Simulation summary

## CuMg2AlSe4 (I-42m, tetragonal), electrons as charge carriers
r2SCAN + SOC results
Seebeck coefficient at 900 K (doping 1e+18 per cm³): -427 μV/K
Seebeck coefficient at 900 K (doping 1e+19 per cm³): -236 μV/K
Seebeck coefficient at 900 K (doping 1e+20 per cm³): -92 μV/K

## SrAl2SiO3N2 (P212121, orthorhombic), electrons as charge carriers
HSE06 + SOC results
Seebeck coefficient at 900 K (doping 1e+18 per cm³): -517 μV/K
Seebeck coefficient at 900 K (doping 1e+19 per cm³): -321 μV/K
Seebeck coefficient at 900 K (doping 1e+20 per cm³): -143 μV/K

## ordered In0.25Ga0.75As (P-43m, cubic), electrons as charge carriers
r2SCAN + SOC results
remark: The undoped crystal's own electrons and holes change the coefficient by 10 μV/K or more up to 10¹⁸ per cm³ at 900 K, and the second set's often at heavier doping and lower temperature too. Those values hang on the gap, and on giving electrons and holes the same relaxation time. r2SCAN usually makes a gap too narrow. HSE06 gives these bands a gap of 0.89 eV
Seebeck coefficient at 900 K (doping 1e+18 per cm³): -247 μV/K
Seebeck coefficient at 900 K (doping 1e+19 per cm³): -135 μV/K

## BaAl2Si2 (I4/mmm), electrons
r2SCAN + SOC results
remark: The undoped crystal's own electrons and holes change the coefficient by 10 μV/K or more up to 10²¹ per cm³ at 300 K, up to 10²¹ at 600 K and up to 10²¹ at 900 K, and the second set's often at heavier doping and lower temperature too. Those values, of which some even have their sign reversed, hang on the overlap, and on giving electrons and holes the same relaxation time. r2SCAN can close a real gap. HSE06 gives these bands no gap
Seebeck coefficient at 900 K (doping 1e+18 per cm³): 3 μV/K
Seebeck coefficient at 900 K (doping 1e+19 per cm³): 3 μV/K
Seebeck coefficient at 900 K (doping 1e+20 per cm³): 3 μV/K
Seebeck coefficient at 900 K (doping 1e+21 per cm³): -2 μV/K

## BiGaTeO6 (P312, trigonal), p-type conduction
r2SCAN + SOC results
Seebeck coefficient at 900 K (doping 1e+18 per cm³): 666 μV/K
Seebeck coefficient at 900 K (doping 1e+19 per cm³): 469 μV/K
Seebeck coefficient at 900 K (doping 1e+20 per cm³): 278 μV/K
Seebeck coefficient at 900 K (doping 1e+21 per cm³): 134 μV/K

## arsenic dioxide (Pnma, orthorhombic), p-type conduction
r2SCAN + SOC results
Seebeck coefficient at 900 K (doping 1e+18 per cm³): 832 μV/K
Seebeck coefficient at 900 K (doping 1e+19 per cm³): 633 μV/K
Seebeck coefficient at 900 K (doping 1e+20 per cm³): 435 μV/K
Seebeck coefficient at 900 K (doping 1e+21 per cm³): 237 μV/K

## Cs3TbF6 (Fm-3m, cubic), electrons as charge carriers
r2SCAN + SOC results
Seebeck coefficient at 900 K (doping 1e+18 per cm³): -543 μV/K
Seebeck coefficient at 900 K (doping 1e+19 per cm³): -346 μV/K
Seebeck coefficient at 900 K (doping 1e+20 per cm³): -163 μV/K

## Zn2OSe (I-42d, tetragonal), p-type conduction
r2SCAN + SOC results
remark: The undoped crystal's own electrons and holes change the coefficient by 10 μV/K or more up to 10¹⁸ per cm³ at 900 K, and the second set's often at heavier doping and lower temperature too. Those values hang on the gap, and on giving electrons and holes the same relaxation time. r2SCAN usually makes a gap too narrow. HSE06 gives these bands a gap of 1.80 eV
Seebeck coefficient at 900 K (doping 1e+18 per cm³): 697 μV/K
Seebeck coefficient at 900 K (doping 1e+19 per cm³): 600 μV/K
Seebeck coefficient at 900 K (doping 1e+20 per cm³): 403 μV/K
Seebeck coefficient at 900 K (doping 1e+21 per cm³): 212 μV/K

## SrCaZnBi2 (Cmc21, orthorhombic), p-type conduction
HSE06 + SOC results
Seebeck coefficient at 900 K (doping 1e+18 per cm³): -22 μV/K
Seebeck coefficient at 900 K (doping 1e+19 per cm³): -11 μV/K
Seebeck coefficient at 900 K (doping 1e+20 per cm³): 69 μV/K

## K2Pb2O3 (I213), electrons
HSE06 + SOC results
Seebeck coefficient at 900 K (doping 1e+18 per cm³): -577 μV/K
Seebeck coefficient at 900 K (doping 1e+19 per cm³): -380 μV/K
Seebeck coefficient at 900 K (doping 1e+20 per cm³): -199 μV/K
Seebeck coefficient at 900 K (doping 1e+21 per cm³): -76 μV/K

## BaLaAuSeS2 (Cmcm), holes
HSE06 + SOC results
Seebeck coefficient at 900 K (doping 1e+18 per cm³): 705 μV/K
Seebeck coefficient at 900 K (doping 1e+19 per cm³): 507 μV/K
Seebeck coefficient at 900 K (doping 1e+20 per cm³): 313 μV/K
Seebeck coefficient at 900 K (doping 1e+21 per cm³): 137 μV/K

## SrZrV2O8 (C2/m, monoclinic), p-type conduction
r2SCAN + SOC results
Seebeck coefficient at 900 K (doping 1e+18 per cm³): 786 μV/K
Seebeck coefficient at 900 K (doping 1e+19 per cm³): 588 μV/K
Seebeck coefficient at 900 K (doping 1e+20 per cm³): 390 μV/K
Seebeck coefficient at 900 K (doping 1e+21 per cm³): 200 μV/K

## BaSnGeO5 (C2/c, monoclinic), p-type conduction
r2SCAN + SOC results
Seebeck coefficient at 900 K (doping 1e+18 per cm³): 794 μV/K
Seebeck coefficient at 900 K (doping 1e+19 per cm³): 596 μV/K
Seebeck coefficient at 900 K (doping 1e+20 per cm³): 398 μV/K
Seebeck coefficient at 900 K (doping 1e+21 per cm³): 199 μV/K

## PrOI (P4/nmm), holes
r2SCAN + SOC results
Seebeck coefficient at 900 K (doping 1e+18 per cm³): 731 μV/K
Seebeck coefficient at 900 K (doping 1e+19 per cm³): 533 μV/K
Seebeck coefficient at 900 K (doping 1e+20 per cm³): 337 μV/K
Seebeck coefficient at 900 K (doping 1e+21 per cm³): 154 μV/K

## Mg2HgS3 (Fdd2, orthorhombic), p-type conduction
HSE06 + SOC results
Seebeck coefficient at 900 K (doping 1e+18 per cm³): 753 μV/K
Seebeck coefficient at 900 K (doping 1e+19 per cm³): 554 μV/K
Seebeck coefficient at 900 K (doping 1e+20 per cm³): 357 μV/K
Seebeck coefficient at 900 K (doping 1e+21 per cm³): 166 μV/K

## LiCaSb (Pnma), holes
HSE06 + SOC results
Seebeck coefficient at 900 K (doping 1e+18 per cm³): 510 μV/K
Seebeck coefficient at 900 K (doping 1e+19 per cm³): 325 μV/K
Seebeck coefficient at 900 K (doping 1e+20 per cm³): 161 μV/K